Compound  Space group  System  Theory  Remark  Result
PZT 50/50 (Pb2ZrTiO6)  R3m  (0001) plane strained biaxially by +0.8%  LDA  -  hole effective mass (harmonic mean over directions) 0.589 m₀; E_strained − E_unstrained 1.588 meV per atom; average in-plane stress (tensile positive) 2.429 GPa
ordered Sn0.2Si0.8C  I-4m2  applied [100]–[001] shear of +5.4%  HSE06  -  calculated direct band gap 2.057 eV
Mn3 Pt1  Pm-3m  -  MACE-MPA-0 (machine-learned potential)  not the ground state  longitudinal acoustic velocity (polycrystalline average) 4.647 km s⁻¹; speed of sound (shear waves, polycrystal) 2.686 km s⁻¹; θ_D^el 373.1 K
Co1 Rh3  Cmmm  -  PBEsol  -  magnetic moment per atom 0.58 μB per atom